Simulation summary

DFT-HSE06 run on orthorhombic Sb2Se3 [Pnma], F on Se's site, on the 4c site with 3 Sb neighbours at a mean 2.87 Å (remark: a further charge may be stable; this method missed its lab check) finished: most positive stable charge state = 1 e, lowest charge state that is stable = -1 e
DFT-r2SCAN run on aminated monoclinic HfO2(001), with 3.8 bridging NH2 and 3.8 bridging OH per nm², then modified (added HCl: 5.7 per nm²), recoil ejection of NH4 from the surface, outward-normal kick to the whole NH4, not covalently bound, N 0.54 Å below the topmost atom, 1.06 nm² surface cell at 0 K (remark: not checked against measurements; it's an ion on the surface but leaves neutral, so this includes moving an electron) finished: neutral NH4 removal energy at frozen geometry = 5.59 eV
DFT-r2SCAN run on ZrC [Fm-3m], Rh migration by the vacancy mechanism, on C's site, paired with a vacancy of C (remark: not checked against measurements) finished: impurity–vacancy binding energy (positive if attractive) = 0.29 eV
DFT-r2SCAN run on 4H-SiC [P63mc, no. 186], Ga atom occupying a Si lattice site neighboring C on the Si site, 4H polytype, charge -1, Cs symmetry, local vibrational mode: the highest of 4, mostly of atoms other than the defect's C, in a phonon gap (remark: its lab check passed, but had no case like this) finished: harmonic vibrational wavenumber = 706 cm^-1
DFT-PBEsol run on isolated W adatom at the B-type step (triangular microfacet) on Os(0001) (remark: the same calculation in r2SCAN+rVV10 missed its lab check on barriers) finished: hop barrier on the terrace at the top of the step = 0.760 eV, barrier to adatom hopping along the ascending step edge, on the lower terrace side = 1.100 eV, step-descent barrier by hopping, from the upper step edge = 1.054 eV, E_ES (hopping), descent saddle relative to terrace saddle = 0.434 eV, E_ex for descent of the step (from the upper edge) = 1.045 eV, ΔE_ES for the exchange mechanism, E_TS(descent) − E_TS(terrace) = 0.424 eV
ωB97X-D3(BJ) run on intermediate of the gas-phase ligand exchange Mo(CH2CHCH2)Cp(CO)2 + BCl3 → MoCpCl(CO)2 + BCl2CH2CHCH2, spin multiplicity 1, containing both the breaking and the forming bonds finished: Mo–C distance (bond broken in the reaction) = 2.29 Å, Mayer bond index of the Mo-C bond that the reaction cleaves = 1.31, B–Cl distance (bond broken in the reaction) = 2.02 Å, Mayer bond index of the B-Cl bond that the reaction cleaves = 0.68, d(Mo–Cl) for the bond formed by the reaction = 2.50 Å, MBO(Mo–Cl) for the bond formed during the reaction = 0.70
DFT-r2SCAN run on GaP (F-43m) with S on 6.25% of the P sites (1.5×10²¹ cm⁻³), periodic array of neutral dopants, at the undoped r2SCAN lattice, no spin-orbit coupling (remark: not checked against measurements) finished: energy of the L valley above the CBM (undoped) = 0.186 eV, Δ(E_L − E_c) of the L conduction valley on doping = -0.007 eV, E_c(Γ) − E_CBM in the undoped host = 0.485 eV, doping-induced shift of the Γ valley relative to the conduction band edge = -0.104 eV
transition-state theory with Eckart tunneling on CCSD(T)//ωB97X-D3(BJ) run on gas-phase formation of RuBrF4 and HF from RuF5 and HBr by protonolysis (remark: the same calculation in ωB97M-V missed its lab check on rates; in ωB97M-V at 300 °C it's limited by collisions, so only an upper bound; overstated, as the saddle lies below the reactants; its basis overbinds saddles with such heavy atoms, so the barrier is probably too low) finished: log10 of the high-pressure-limit rate constant (cm³ molecule⁻¹ s⁻¹) at 100 °C = -9.5, log10 of the high-pressure-limit rate constant (cm³ molecule⁻¹ s⁻¹) at 200 °C = -9.5, log10 of the high-pressure-limit rate constant (cm³ molecule⁻¹ s⁻¹) at 300 °C = -9.5, log10 of the high-pressure-limit rate constant (cm³ molecule⁻¹ s⁻¹) at 400 °C = -9.5
optB86b-vdW run on PtSSe (Se-Pt-S from the bottom) on HfS2 bilayer as its top layer slides from the AbC AbC into the AbC BcA stacking, stacking order: bottom → top, anions: uppercase, in-plane lattices: strained to match (remark: not checked against measurements; sensitive to the choice of valence shells) finished: interlayer binding energy in AbC AbC stacking = 22.04 meV Å⁻², ΔE_slide out of AbC AbC stacking = 24.81 meV per unit cell, sliding barrier per unit area out of AbC AbC stacking = 2.188 meV Å⁻², barrier for layer sliding away from the AbC BcA registry = 7.79 meV per unit cell, maximum restoring shear stress for interlayer sliding away from AbC AbC stacking = 472 MPa
DFT-r2SCAN run on O vacancy with 2 N in place of 2 O beside it near the interface of amorphous SiO2 on β-Ga2O3(-201), 1.0 Å deep, β-Ga2O3 side of interface 1 (remark: one site in one model; shallow levels aren't counted; probably a metastable form; a more oxidized form may be more stable) finished: ground-state charge q at the p-type limit (E_F = VBM) of β-Ga2O3 = 4 e
PBEsol on rescaled r²SCAN geometries run on N1 W2 [I41/amd, no. 141], free-standing [001] nanowire (d = 0.48 nm), longitudinal transport at 300 K, one 12-atom W8N4 unit per period (remark: not checked against measurements; functionals differ widely on its moments) finished: ballistic conductance for a Fermi level shift of -0.2 eV = 0.381 G₀, ballistic conductance for a Fermi level shift of -0.1 eV = 1.04 G₀, ballistic conductance for a Fermi level shift of +0.1 eV = 1.62 G₀, ballistic conductance for a Fermi level shift of +0.2 eV = 1.35 G₀
r²SCAN ΔSCF run on amorphous 5:1:3 indium-gallium-zinc oxide, O atom (neighbours Zn at 1.91 Å (which has 4 O), Zn at 1.93 Å (4 O), In at 2.12 Å (4 O); 2.85 Å from the defect) at an O vacancy holding two H (charge 0; as two H on metals; the missing O was bonded to 2 In, 1 Ga and 1 Zn; nearest metals Zn at 2.1 Å, Ga at 2.1 Å, In at 2.2 Å, In at 2.3 Å and In at 3.4 Å) (remark: not checked against measurements; a learned potential made the glass) finished: XPS chemical shift ΔE_b of the O 1s level relative to its mean in the defect-free film = -0.76 eV